formula, theory, minimum Rh-Rh distance [Å]
Σ49 (9-14)[11-2] symmetric tilt grain boundary in fcc Rh, DFT-r2SCAN, 2.34